Computed values

Ba3Au2Zn2As4 [P-3m1, No. 164], uniaxially strained by +1.5% along [1-100] by DFT-r2SCAN → average lateral strain -0.403 %
Zn6S4SeTe [P3m1, No. 156] by DFT-PBEsol → cell volume per atom 21.1 A^3/atom
In3Ga2AlP6 [Pmm2] by DFT-r2SCAN → CBM effective mass 0.15 m_0
BeHgCdTe3 [Imm2, No. 44], at the lattice parameters of BeHgZnTe3 by DFT-HSE06 → wavenumber of the lowest-lying optical phonon at the Brillouin zone centre (negative if imaginary) 20.95 cm-1